Calculated properties

r2SCAN meta-GGA gives O in an interstitial position in scandium carbodiimide in #167 a binding energy of one added O atom of -0.53 eV, a volume that one added O atom takes up of 4.1 Å³ and a change of the cell's net moment with one O atom added of 0.00 μB.